Randomly distributed Cl_Si substitutional defects in orthorhombic nickel monosilicide [No. 62] (3.1 per 100 lattice sites, or 6% of the Si sites, atoms at rest, averaged over directions) was studied in r²SCAN + Kubo-Greenwood on PBEsol geometries, where its residual resistivity equals 84.7 μΩ cm and its residual resistivity per defect concentration equals 27 μΩ cm per % of sites.
Ta on Hf's site next to a vacancy of O in HfZrO4 [Pc] (polar orthorhombic phase, Hf and Zr in alternate (001) planes, charge +3, on the O site with 2 Hf at 2.13 to 2.25 Å and 2 Zr at 2.13 to 2.26 Å, atom: Zr with 6 O at 2.02 to 2.24 Å, 2.3 Å from the defect) was studied in HSE06 ΔSCF on r²SCAN geometries (remark: such values missed their lab check, which had only other elements), where its core-level Zr 3d binding-energy shift (relative to the perfect crystal) equals 0.46 eV.
K_i in amorphous W₅₀Si₂₀N₃₀ (relaxed from the largest voids, mean over sites) was studied in PBEsol on r²SCAN geometries (remark: not checked against measurements; a learned potential made the glass), where its solution energy (against bulk K) equals 2.69 eV.
A Ga atom (bonded to 4 O; 3.72 Å from the defect) at an O vacancy holding two H (charge 0; as two H on metals; the missing O was bonded to 2 Ga and 1 Zn; nearest metals Ga at 1.8 Å, Zn at 2.0 Å, Zn at 3.0 Å, Zn at 3.1 Å and Ga at 3.2 Å) in amorphous Ga-Zn oxide (Ga:Zn = 1:1) was studied in r2SCAN (remark: not checked against measurements; a learned potential made the glass; includes a lasting rearrangement of the glass; with the core hole its sign may differ), where its initial-state Ga 1s binding-energy shift (relative to its element's mean in the defect-free film) equals 0.36 eV and its initial-state Ga 1s binding-energy shift (relative to the same atom without the defect) equals -0.32 eV.
Within r²SCAN on HSE06 geometries, vanadium (V, which isn't a vacancy) on Ge's site in diamond-cubic Ge [Fd-3m] (at the measured lattice, charge -1, spin 1, about Td symmetry, nucleus: Ge with 4 Ge at 2.45 Å, 8.0 Å from the atom with the most spin, mean of 12 alike) (remark: the isotropic part lacks core polarization) is found to have an isotropic ⁷³Ge hyperfine coupling a of 0.64 MHz and an axial ⁷³Ge hyperfine coupling b (A∥ = a + 2b) of 0.07 MHz.
Within HISS, the Si-substituted Al dangling bond (three N back-bonds) near the Si₃N₄/polar Al₀.₂₅Ga₀.₇₅N interface (0.7 Å into the Al0.25Ga0.75N from interface 1, the metal face, (0001), of Al0.25Ga0.75N against Si3N4) (remark: one site in one model; shallow levels aren't counted; the defect moves or rebonds away from this site) is found to have a stable charge with the Fermi level at the VBM of Al0.25Ga0.75N of 2 e and a stable charge with the Fermi level at the CBM of Al0.25Ga0.75N of 0.00 e.
A Zn atom (with a share of the trapped electrons; neighbours O at 1.93, 2.01 and 2.09 Å; nearest metal In at 2.62 Å; 4.12 Å from the defect) at interstitial H (charge -1; as a hydroxyl; nearest metals Ga at 2.4 Å, In at 2.5 Å, Ga at 2.5 Å, Zn at 2.6 Å and Zn at 2.6 Å) in a-In–Ga–Zn–O with cation ratio In:Ga:Zn = 5:1:6 was studied in HSE06 on r²SCAN geometries (remark: such values missed their lab check; a learned potential made the glass; it may ionize in a larger cell; metals trap two of the electrons, and in HSE06 such forms are almost never as stable as charge +1; includes a lasting rearrangement of the glass; the sign means little, as η is near 1), where its quadrupole coupling C_Q of ⁶⁷Zn equals -16.4 MHz and its field-gradient asymmetry η equals 0.95.
Within HSE06 on r²SCAN geometries, an O atom (of a hydroxyl; neighbours Ga at 1.90 Å (which has 4 O), Ga at 2.15 Å (6 O), In at 2.59 Å (5 O); H at 0.986 Å; 0.99 Å from the defect) at interstitial H (charge +1; as a hydroxyl; nearest metals Ga at 2.3 Å, Ga at 2.7 Å, In at 2.7 Å, Ga at 2.8 Å and Ga at 2.9 Å) in a-InGaO (In:Ga = 1:2) (remark: such values missed their lab check; a learned potential made the glass; includes a lasting rearrangement of the glass) is found to have a quadrupole coupling C_Q of ¹⁷O of 5.92 MHz and a field-gradient asymmetry η of 0.64.